First-principles data

Task: estimate the LDA result for the Sb_Te defect (site 1 of 2) in trigonal ordered Cd0.25Zn0.75S0.5Te0.5 [P3m1] (on 1 of 8 sublattice sites) (remark: doubtful: the moment doesn't fit the electron count, so bands are partly filled on this k-mesh).
Answer: total magnetization of the cell 0.555 Bohr magnetons and maximum site-projected spin moment 0.215 Bohr magnetons

Q: What does r2SCAN give for TiMo3S5Se3 [Cm]?
A: The DOS near EF (about ±0.4 eV) is 0.293 states/eV per atom.

Q: What does SevenNet-l3i5 (machine-learned potential) give for the neutral S_Se defect in a sheet of SnSSe (24 atoms per supercell, pure elements as reference)?
A: The formation energy E_f is -0.05 eV.

Q: What does PBEsol give for the neutral V_Cu defect in orthorhombic Pt5Cu [Cmmm] (Pt-rich case, periodic cell with 36 atoms)?
A: The formation energy E_f is 0.87 eV.

Q: What does HSEsol give for an orthorhombic Ru3Rh(100) slab [Imm2] (6.7-Å-thick slab)?
A: The electron work function is 4.63 eV.

Q: What does PET-OMat-S (machine-learned potential) give for a triclinic Mn2Fe5(001) slab [P-1] (12.3-Å-thick slab)?
A: The surface energy σ is 2.57 J m⁻².

Q: What does PBEsol give for a quaternary Heusler CrFeCoGe(110) slab (6.0-Å-thick slab) (remark: doubtful)?
A: The net magnetic moment μ is 0.32 Bohr magnetons per atom.

Task: estimate the SevenNet-0 (machine-learned potential) result for orthorhombic ordered CdSnAs1.5P0.5 [Fmm2].
Answer: transverse sound velocity vt of the polycrystalline aggregate 1.652 km s⁻¹ and Debye temperature ΘD from the average sound velocity 181.4 K

Q: What does PBEsol give for YScAl4N6 [Pm]?
A: The calculated Eg is 1.19 eV.

Q: What does MEAM (force field) give for an orthorhombic CoPt2(001) slab [Cmcm] (9.5-Å-thick slab)?
A: The surface energy σ is 2.33 J m⁻².

Q: What does MACE-MPA-0 (machine-learned potential) give for a tetragonal RbMnP(100) slab [P4/nmm] (13.4-Å-thick slab)?
A: The surface energy σ is 0.47 J m⁻².

Task: estimate the HSE06 result for the neutral Sr_Ba defect in trigonal Ba2SrAu6 [P-31m] (27-site supercell) (remark: doubtful: the average over energy may be far from the value at the Fermi level itself, and can even change the other way).
Answer: DOS near EF (about ±0.4 eV) 0.284 states/eV per atom

Q: What does r2SCAN give for orthorhombic LiCd3Ti4Al4Ga4 [Fmm2]?
A: The V/N is 16.4 Å^3/atom.

Task: estimate the evGW0@r2SCAN result for the neutral Cl_i defect in tetragonal ordered Rb0.5Li0.5Cl [P4/nmm] (32-site supercell).
Answer: calculated HOMO-LUMO gap 3.941 eV

Task: estimate the PBEsol result for Sr2NiCu [P63/mmc].
Answer: K0 26 GPa

Task: estimate the PBEsol result for monoclinic Y8RuCu2 [C2/m] (remark: without LO-TO splitting).
Answer: highest-frequency Γ mode without LO–TO splitting 186 cm⁻¹

Q: What does r2SCAN give for tetragonal NiAl2B2 [P4/mbm]?
A: The V/N is 9.6 Å^3/atom.

Task: estimate the r2SCAN result for Hg substituting for Al in Au7Al3 [P63mc] (1 in 12).
Answer: DOS near EF (about ±0.4 eV) 0.265 states/eV per atom

Q: What does MVS give for an orthorhombic ordered Ga0.6Al0.4P0.8Sb0.2(010) slab [Imm2] (7.9-Å-thick slab)?
A: The ionization energy is 5.24 eV.

Q: What does optB88-vdW give for the O_F defect (3-fold site) in orthorhombic potassium manganese fluoride [Pnma] (O doping level: 4.17%) (remark: not the ground state)?
A: The total magnetization of the cell is 39 Bohr magnetons and the maximum site-projected spin moment is 4.572 Bohr magnetons.

Q: What does HISS give for orthorhombic IrF4 (iridium tetrafluoride) [Fdd2]?
A: The maximum site-projected spin moment is 0.600 Bohr magnetons.

Task: estimate the HSE06 result for the Se_O defect in cubic yttrium oxide [Ia-3] (on 1 of 24 sublattice sites).
Answer: lattice parameter a 10.69 Å, mean distance between the dopant and its 4 nearest neighbours 2.672 Å and lattice volume change on a per-atom basis 2.889 %

Q: What does PET-OMAD-S (machine-learned potential) give for a tetragonal Ta2Ru3IrAl2(110) slab [P4mm] (6.5-Å-thick slab)?
A: The surface energy σ is 2.34 J m⁻².

Task: estimate the LDA result for a sheet of Te2As2S [R-3m] (2 layers).
Answer: energy of cleavage 0.23 J m⁻²

Task: estimate the optB88-vdW result for the Re_Mn defect in B2 MnPd [Pm-3m] (on 1 of 16 sublattice sites) (remark: doubtful).
Answer: total magnetization of the cell 1.457 Bohr magnetons

Task: estimate the r2SCAN+rVV10 result for a tetragonal Sr4Mg3Ag(110) slab [P4/mmm] (8.6-Å-thick slab).
Answer: surface energy σ 0.62 J m⁻²

Q: What does PBEsol give for the Cl_C defect (next to 3 Hf, 1 Nb and 2 V) in triclinic VHf2NbC4 [P-1] (on 1 of 16 sublattice sites)?
A: The substitution energy is 0.20 eV.

Task: estimate the r2SCAN result for monoclinic Hg6TeSSe4 [Cm].
Answer: average bond length from S to its 4 closest atoms 2.593 Å and average bond length from Te to its 4 closest atoms 2.816 Å

Q: What does LDA give for tetragonal ordered Sn0.8Ge0.2Se [I4] (remark: doubtful: it includes the strain energy of another functional's geometry)?
A: The formation energy from the elements is -0.38 eV/atom.

Task: estimate the PBEsol result for trigonal La3N2S [P-3m1].
Answer: DOS near EF (about ±0.4 eV) 0.263 states/eV per atom

Task: estimate the PBEsol result for tetragonal LaSc2Ga2 [I4/mmm].
Answer: DOS near EF (about ±0.4 eV) 1.033 states/eV per atom

Q: What does r2SCAN give for orthorhombic ZrTaNb6 [Amm2]?
A: The lattice parameter a is 4.635 Å, the unit-cell edge length b is 6.717 Å, the cell parameter along the c axis is 9.537 Å, the density ρ is 9.279 g/cm³, the average nearest-neighbor distance ⟨dNN⟩ is 2.838 Å and the average bond length from Ta to its 14 closest atoms is 3.078 Å.